First-principles data

Calculations on Ta<sub>5</sub>WRu<sub>4</sub> (space group P4/mmm, #123) with r²SCAN+SOC yield a density of states within about 0.2 eV of the Fermi level of 0.933 states/eV per atom.

Calculations on FeCr<sub>2</sub>Se<sub>4</sub> (space group C2/m, #12) with PBEsol+SOC yield a net moment of 0.85 μB per atom.

Calculations on Cu substituting for Rh in Sr3Rh4Bi4 (space group I-42m) (1 in 12) with DFT (PBEsol) yield a density of states within about 0.4 eV of the Fermi level of 0.759 states/eV per atom, a net spin moment of the cell of 0.000 μB and a largest spin moment on one atom of 0.000 μB.

With HSE12s, we obtain for a freestanding sheet of Bi<sub>2</sub>In<sub>2</sub>Sb<sub>2</sub>Te<sub>9</sub> (space group C2/m, #12) (2 ML) a calculated band gap of 0.52 eV.

Calculations on a substitutional Mn impurity at the Ti site (Mn<sub>Ti</sub>) in TiB<sub>2</sub> (space group P-3m1, #164) (1 of 18 replaced) with DFT (PBEsol) yield a density of states within about 0.4 eV of the Fermi level of 0.188 states/eV per atom, a spin polarisation near the Fermi level of 13.85 %, a net spin moment of the cell of 2.35 μB and a largest spin moment on one atom of 1.982 μB.

With DFT (PBEsol), we obtain for Pd<sub>2</sub>CoCuO<sub>4</sub> (space group P2/m, #10) (remark: doubtful) a volume of 10.5 Å³ per atom.

Calculations on the (11-20) surface of HgSnS (space group P3m1) (3.9 Å film) with DFT-LDA (remark: doubtful: it includes the strain energy of another functional's geometry) yield a surface energy of 0.30 J/m².

Calculations on BaCa<sub>2</sub>Ti<sub>3</sub>F<sub>18</sub> (space group Immm, #71) with r2SCAN meta-GGA yield a density of 2.548 g/cm³, a mean distance to the nearest neighbour of 1.927 Å, a lattice constant a of 5.933 Å, a lattice constant b of 8.516 Å, a lattice constant c of 18.14 Å and a mean distance from Ba to its 6 nearest neighbours of 2.510 Å.

Calculations on a substitutional vanadium impurity at the W site in WAs<sub>2</sub> (space group C2/m, #12) (1 of 12 replaced) with PET-OMAD-S (machine-learned potential) yield a substitution energy of -1.23 eV.

Calculations on the (010) surface of Ba4Sr3Ca2 (space group C2/m) (6.7 Å film) with r2SCAN meta-GGA yield a mean distance to the nearest neighbour of 3.932 Å, a distance between the film's outermost nuclei of 3.748 Å and a shortest distance between two atoms of 3.834 Å.

Calculations on In substituting for Ca in CaAg2Se2 (space group P-3m1) (1 in 6) with DFT (PBEsol) yield a substitution energy of 3.50 eV.

Calculations on a neutral Ta vacancy (V<sub>Ta</sub>) (site 1 of 2) in HfTaNbC<sub>3</sub> (space group P3m1, #156) (48-atom supercell) with HSE06 hybrid DFT yield a density of states within about 0.4 eV of the Fermi level of 0.303 states/eV per atom.

Calculations on a (010)-oriented slab of ScHfAu<sub>4</sub> (t<sub>film</sub> ≈ 9 Å, surface ∥ parent {100}_tet, Hg replacing the outermost Au) with DFT (PBEsol) yield a density of states within about 0.2 eV of the Fermi level of 0.544 states/eV per atom.

With HSE06 hybrid DFT, we obtain for a substitutional Co impurity at the W site (Co<sub>W</sub>) in SrWO<sub>4</sub> (space group C2/c, #15) (1 of 4 replaced) a lattice constant a of 5.406 Å, a lattice constant c of 12.07 Å, a mean distance from the doped site to its 4 nearest neighbours of 1.661 Å and a change in volume per atom of -0.878 %.

Calculations on ScZrCu<sub>4</sub>Ga<sub>2</sub> (space group P-6m2, #187) with DFT (PBEsol) yield a density of states within about 0.4 eV of the Fermi level of 0.449 states/eV per atom.

With v2-sregTM, we obtain for Mg<sub>3</sub>Y<sub>3</sub>AuCu<sub>2</sub> (space group P-62m, #189) a calculated band gap of 0.00 eV.

Calculations on a neutral Si vacancy (V<sub>Si</sub>) in BaAg<sub>2</sub>SiSe<sub>2</sub>Te<sub>2</sub> (space group C2, #5) (32-atom cell, μ<sub>i</sub> = μ<sub>i</sub>(pure element)) with BEEF-vdW (remark: doubtful: it includes the strain energy of another functional's geometry) yield a defect formation energy of 2.04 eV.

Calculations on Pt<sub>5</sub>Pd (space group P4/mmm, #123) with r2SCAN meta-GGA yield a density of states within about 0.4 eV of the Fermi level of 1.532 states/eV per atom.

Calculations on a (11-20)-oriented surface of NiCu<sub>3</sub>Al (space group R3m, #160) (7.8 Å thick film) with EAM (force field) yield a surface energy of 1.60 J/m².

Calculations on ordered In<sub>0.4</sub>Al<sub>0.6</sub>Sb (space group I-4m2, #119) with DFT-LDA yield a hole mass (harmonic mean over directions) of 0.088 m_e.

Calculations on a (0001)-oriented surface of Nb<sub>2</sub>Mo<sub>3</sub> (space group R-3m, #166) (9.2 Å thick film) with HSEsol yield a calculated band gap of 0.00 eV.

With DFT (PBEsol), we obtain for FePd<sub>4</sub>Ni<sub>7</sub> (space group P2/m, #10) a density of 10.28 g/cm³, a mean distance to the nearest neighbour of 2.485 Å, a lattice constant a of 5.169 Å, a lattice constant b of 3.609 Å, a lattice constant c of 8.111 Å and a β of the conventional cell of 107.8 °.

With rev-vdW-DF2, we obtain for a substitutional Sn impurity at the Sb site (Sn<sub>Sb</sub>) in Sc<sub>3</sub>Sb<sub>2</sub>Te (space group C2/m, #12) (1 of 10 replaced) (remark: doubtful: it includes the strain energy of another functional's geometry) a substitution energy of 0.70 eV.

With r2SCAN meta-GGA, we obtain for a neutral S vacancy (V<sub>S</sub>) (site 3 of 4) in a sheet of Hf<sub>2</sub>ZrS<sub>4</sub>Se<sub>2</sub> (27-atom supercell) a height between the outermost atoms of 3.157 Å, a mean outward shift of the defect site's first shell of neighbours of 0.329 Å and a largest shift of a host atom of 0.338 Å.

Calculations on a (1 1 0)-oriented surface of IrRhZnSn (space group F-43m, #216) (11.0 Å thick film) with r2SCAN meta-GGA yield a density of states within about 0.2 eV of the Fermi level of 0.448 states/eV per atom.

Calculations on a neutral Ta vacancy in Ta2CoAl3 (space group R-3m) (24-atom cell) with N12 yield a density of states within about 0.4 eV of the Fermi level of 0.759 states/eV per atom.

Calculations on ScMo<sub>2</sub>Al<sub>4</sub> (space group I4/mmm, #139) with MS0 yield a calculated band gap of 0.00 eV.

With MACE-MPA-0 (machine-learned potential), we obtain for Zr7TaCo2Ni2 (space group Cmm2) an energy of formation of -0.28 eV per atom.

With HSE06 hybrid DFT, we obtain for PbSnS<sub>2</sub> (space group C2/m, #12) a calculated gap between filled and empty levels of 0.179 eV.

With HSEsol, we obtain for BaCa<sub>2</sub>Br<sub>6</sub> (space group P-31m, #162) a calculated smallest direct gap of 5.749 eV.

Calculations on In3Al2PAs4 (space group Imm2) with DFT (PBEsol) yield a volume of 25.4 Å³ per atom.

Calculations on O substituting for Cl (next to 1 Mg and 2 Mn) in a sheet of Mg2MnCl6 (1 in 18) with vdW-DF-cx yield a net spin moment of the cell of 14 μB and a largest spin moment on one atom of 4.496 μB.